Task: estimate the r²SCAN result for the (01$\bar{1}$1) face of trigonal CaAl$_2$Si$_2$ (P$\bar{3}$m1, trigonal).
Answer: vacuum work function 3.67 eV

Q: What does r²SCAN give for rhombohedral In$_4$SnGe$_3$O$_{14}$ (R$\bar{3}$m, rhombohedral)?
A: The formation energy from the elements is -1.83 eV atom⁻¹.

Task: estimate the PBEsol rigid separation result for the MoC-gated HfO$_2$/SiO$_2$ bilayer (2.8 nm/0.7 nm) containing 1 cap-plane Al along with 3 O-plane and 4 contact-plane vacancies.
Answer: ideal work of adhesion 7.84 J/m²

Task: estimate the TASK result for rhombohedral CdSnCl$_6$ (R$\bar{3}$, rhombohedral).
Answer: computed bandgap energy 3.23 eV